## amorphous SiO2 with 4.1 OH per nm², reaction O-H* + MoO2Cl2 → O-MoO2Cl* + HCl at a full inhibitor layer of tris(dimethylamino)(methyl)silane (bound by SiMe(NMe2)3 + H* → SiC5H15N2* + C2H7N; 1.4 per nm²), 1.45 nm² cell, gas at 10 Pa
transition-state theory on optB88-vdW//r²SCAN+rVV10 results
remark: not checked against measurements; one patch of a glass that a learned potential made; the slab has a lower form; with estimated vibrations
lg(r_net / s⁻¹) per site, competing pathways excluded, T = 250 °C: -0.7
lg(r_net / s⁻¹) per site, competing pathways excluded, T = 400 °C: -0.9
lg(r_net / s⁻¹) per site, competing pathways excluded, T = 550 °C: -0.9